IrWB$_{4}$ (Pmmn), NM calculation | r2SCAN | K$_{0}$: 316 GPa
PdTiSb (F$\bar{4}$3m) | PBE | crystal density: 7.52 g/cc | decomposition energy ΔE$_{d}$ (compound minus competing phases): 49 meV atom⁻¹ | cohesive energy: 4.38 eV atom⁻¹ | density of states at the Fermi level: 1.75 per eV per atom
Hf$_{2}$GeO$_{6}$ (C2/c) | r2SCAN | crystal density: 9.12 g/cc | decomposition energy ΔE$_{d}$ (compound minus competing phases): 11 meV atom⁻¹ | cohesive energy: 6.88 eV atom⁻¹
C15b Cu$_{5}$Zr | r2SCAN | formation energy per atom: -0.14 eV atom⁻¹
Bi$_{2}$SnZr$_{5}$ (C2/m) | PBE | K$_{0}$: 101 GPa
In$_{2}$Gd$_{4}$O$_{9}$ (C2/m) | r2SCAN | formation energy per atom: -3.08 eV atom⁻¹
Bi$_{2}$Ba$_{4}$O$_{9}$ (P321) | PBE | formation energy per atom: -1.93 eV atom⁻¹
Li$_{3}$RbSiO$_{4}$ (P2) | r2SCAN | formation energy per atom: -2.37 eV atom⁻¹